- Ge dangling bond (backed by two Ge and one O) with P in place of the Ge near the interface of Al2O3 on Ge(001), top interface Al2O3/Ge(001), no. 1, 0.8 Å on the Ge side: hybrid DFT (HSE06) (remark: one site in one model) total spin moment in charge state 0 0.00 μB, shortest bond length of the P atom, to O, charge state 0 1.694 Å, net atomic charge on the P atom from IAO population analysis, charge state 0 0.35 e
- amorphous 3:1:1 indium-gallium-zinc oxide, 42 In atoms, defect-free, melt-quenched sample 4: DFT (r2SCAN) (remark: not checked against measurements; a learned potential made the glass) average initial-state chemical shift in In 1s binding energy for the 20 sites that are 5-fold coordinated by oxygen, referenced to the mean over all indium sites 0.10 eV, average initial-state chemical shift in In 1s binding energy for the 22 sites that are 6-fold coordinated by oxygen, referenced to the mean over all indium sites -0.09 eV
- layered hexagonal (held flat) Al0.75Sc0.25N with P on 8.33% of the anion sites, fully relaxed, single Al36Sc12P4N44 SQS: DFT (r2SCAN) (remark: not checked against measurements) a 3.445 Å, unit-cell dimension along the c axis 4.422 Å
- the reaction C2* → 2 C* on Si-terminated tetragonal WSi2(112): optB88-vdW//rev-vdW-DF2 (remark: the same calculation in rev-vdW-DF2 missed its lab check; the surface itself rearranges) activation barrier relative to the adsorbed reactant 1.62 eV
- vacancy-compensated Mg-doped Pca2₁ Hf0.5Zr0.5O2, Mg on 6.25% of cation sites and vacancies on 3.12% of O sites, film orientation (001), biaxial strain -2%, alloy model: one Hf15Zr15Mg2O62 SQS, domain state: single, tensor axes: 1 = long axis, 3 = P direction from the fluorite reference: DFT-LDA (remark: not checked against measurements) d33,f along the film normal 1.04 pm/V
- Al4Ca [I4/mmm, #139], off-center Cl on Al's site, Wyckoff position 4e (Al): DFT (r2SCAN) (remark: a host atom left its site as it relaxed) relaxation volume in a 180-site supercell 10.1 Å³, separation between the defect atom and its nearest Al neighbour 2.23 Å, off-centre displacement of the Cl defect atom from its site 1.08 Å
- reaction 2 Ni(CH2CHCH2)Cp(g) + 1/2 Si2Cl6(g) + 11/10 H2(g) → Ni2Si(s) + 16/5 CpH(g) + 3 HCl(g): optB88-vdW//rev-vdW-DF2 (remark: this method missed its lab check, putting depositions too far uphill) electronic reaction energy ΔEr 0.38 eV, ΔG_rxn (200 °C, each gas at 1 bar) -1.52 eV, ΔG_rxn (300 °C, each gas at 1 bar) -1.89 eV, ΔG_rxn (400 °C, each gas at 1 bar) -2.25 eV
- α-cristobalite SiO2(101) with 2.4 OSiMe3 and 2.4 OH per nm², N atom (in a molecule with no bond to the surface; bonded to 2 H and C; accepting an H bond from O, donating 2 H bonds to O) of intact adsorbed aniline, coverage 0.61 per nm²: r²SCAN ΔSCF on r²SCAN+rVV10 geometries (remark: not checked against measurements; one of several forms of this termination) N 1s XPS chemical shift vs. N bonded to 2 H and C in gas-phase aniline (C6H5NH2) -1.35 eV, initial-state part of the N 1s shift (relative to N bonded to 2 H and C in gaseous aniline) -0.20 eV, final-state (screening) part of the N 1s shift (relative to N bonded to 2 H and C in gaseous aniline) -1.15 eV
- amorphous In-Ga-Zn oxide (In:Ga:Zn = 1:2:1), O atom (bonded to 1 In and 2 Ga; 3.52 Å from the defect) at an O vacancy (charge 0; the missing O was bonded to 1 In, 1 Ga and 1 Zn; nearest metals Ga at 1.6 Å, Zn at 1.8 Å, In at 2.0 Å, Zn at 3.4 Å and Ga at 3.5 Å): HSE06 on r²SCAN geometries (remark: such values missed their lab check; a learned potential made the glass) ¹⁷O quadrupole coupling constant (C_Q) 5.43 MHz
- β-Si3N4 [P63/m], Ir on Si's site, net spin 0 μB at charge -3 and 1 μB at charge -4: DD-r²SCAN (remark: an unsure charge correction) generalized coordinate change ΔQ, charge states -3/-4 4.35 amu^½ Å, largest atomic displacement between the -3 and -4 charge states 0.26 Å
- Ti(NH3)Br4* dissociation to Ti(NH3)Br3* + Br* on the TiN(100) surface exposing both N and Ti: harmonic transition-state theory on RPBE//rev-vdW-DF2 (remark: a lower minimum than the products' lies just after the saddle) lg(k_rev/s⁻¹) at 300 °C, site-normalised, unit coverages 10.2
- SrTiO3 perovskite with 2 Ta on Ti sites and 1 strontium vacancy per 4 f.u., lowest-energy config. found, stress = 0, SG C2, pseudocubic a ≤ b ≤ c, single domain, 0 K, const. strain: DFT (PBEsol) (remark: the same calculation in r2SCAN+rVV10 missed its lab check; the cell is polar, so this may be a frozen ferroelectric's response; omits the quantum motion that keeps real SrTiO3 non-polar) effective k value along a over ±1 MV/cm 184, ΔPa at E = 1 MV/cm 16.17 μC/cm2, energy storage density at 1 MV/cm along the a axis 5.81 J/cm³
- 3C-GaP, interstitial H atom, charge +1, atom: P with 1 H at 1.42 Å and 3 Ga at 2.37 Å, 1.4 Å from the defect: DFT (r2SCAN) P Bader charge q (ground state) -0.08 e, Bader charge difference Δq of P (defective minus pristine crystal) 0.72 e
- pristine Cu2O(111), ordered monolayer of the carboxylic acid C5H10O2 (R-COOH → RCOO* + H*, R = butyl, H* on a surface anion), areal density 4.84 nm⁻², 3-molecule supercell: r²SCAN+rVV10 on rev-vdW-DF2 geometries (remark: not checked against measurements; a non-stoichiometric surface may be more stable; not every molecule is bonded to the surface; protons moved, so the layer isn't quite the equation's product; includes a rearrangement of the surface) grafting energy per molecule from the vapour onto the ungrafted surface (favourable when negative) -1.67 eV
- Ti at the coincidence interface of Cu(111) with Ti(0001), substituting on the most compressed Cu site, one solute atom per 0.66 nm², matched at 4:3 surface cells, rotated by 30°, Ti strained by -0.6% and -0.6%: DFT (r2SCAN) (remark: not checked against measurements; an idealized interface, with no sites tried inside the Ti) ΔE_seg (bulk Cu substitutional reference, negative = exothermic segregation) -0.02 eV
- amorphous 5:1:3 indium-gallium-zinc oxide, O atom (bonded to 1 In, 1 Ga and 2 Zn; 3.80 Å from the defect) at interstitial H (charge -1; as a hydroxyl; nearest metals In at 2.5 Å, In at 2.6 Å, In at 2.6 Å, In at 2.7 Å and Zn at 3.4 Å): LAK on r²SCAN geometries (remark: such values missed their lab check; a learned potential made the glass; it may ionize in a larger cell; metals trap two of the electrons, and in HSE06 such forms are almost never as stable as charge +1; includes a lasting rearrangement of the glass) ¹⁷O quadrupole coupling constant (C_Q) -1.90 MHz